DFT results

* BaSrAl2Nb2O10 (C2): vdW-DF3-opt2 (remark: doubtful: it includes the strain energy of another functional's geometry) mixing enthalpy with respect to C2/c SrAlNbO5 and C2/c BaAlNbO5 -0.997 meV per atom